Formula & Symmetry & Case & Method & Remark & Result \\
\hline
Ca2SnSe3 & P-3m1 & - & LDA & - & ΔHf -1.5 eV per atom \\
SrLaAu2P2 & P-3m1 & -3.6% uniaxial strain along [11-20], other dimensions held & PET-OMAD-S (machine-learned potential) & - & minimum optical phonon frequency ω_min at the Γ point (imaginary modes negative) 68.36 cm^-1 \\
CsKCd2SPo2 & Cm & +2.4% equibiaxial strain in (001) & r2SCAN & - & mean atomic volume 38 Å^3/atom \\
Hf2CuGa & Amm2 & - & r2SCAN+SOC & doubtful: it includes the strain energy of another functional's geometry & ΔHf -0.4 eV per atom \\
HfIn2 & P4/mmm & - & BEEF-vdW & - & mean atomic volume 24 Å^3/atom \\
ZnZrF6 & R-3 & [0001] axis strained by +1.6%, remaining dimensions unchanged & r2SCAN & without LO-TO splitting & highest Γ-point phonon frequency 639 cm^-1 \\
HgGa4Sb4Te & R3m & - & rVV10 & doubtful: it includes the strain energy of another functional's geometry & ΔHf -0.1 eV per atom \\
Ca4AsSeSCl & I-4m2 & [100] axis strained by +1%, remaining dimensions unchanged & r2SCAN & - & mean nearest-neighbour (NN) spacing 2.871 angstrom; distance from selenium to the closest atom in its first coordination shell 2.920 angstrom; maximum distance from Se to its first-shell neighbors 3.041 angstrom \\
YSc3In2N6 & P3m1 & +3% equibiaxial strain in (10-10) & HSE06 & - & minimum optical phonon frequency ω_min at the Γ point (imaginary modes negative) 63.11 cm^-1 \\
Zn3TaVO8 & Cmc21 & - & PBEsol & - & mean atomic volume 12 Å^3/atom \\
Ga5AlP2Sb4 & P3m1 & - & PET-OMAD-S (machine-learned potential) & - & ΔHf -0.2 eV per atom \\
MgPb3SnS5 & R3m & - & HSE06 & - & ΔHf -0.7 eV per atom \\
Li8Po3Te & Pm-3m & - & PBEsol & - & total (electronic + ionic) dielectric constant 9 \\
BaInGa3 & I-4m2 & +3% biaxial strain in the (001) plane & PET-MAD-S 1.6 (machine-learned potential) & - & mean atomic volume 25 Å^3/atom \\
PbCdSn2Te2Se2 & Pmmm & - & PBEsol & - & ΔHf -0.3 eV per atom \\
Be3ZnSe4 & P-43m & under 10 GPa pressure & PBEsol & - & minimum optical phonon frequency ω_min at the Γ point (imaginary modes negative) 91.75 cm^-1; average ε∞ 6.559; orientationally averaged refractive index in the long-wavelength limit 2.561; birefringence (ne − no) 0.000 \\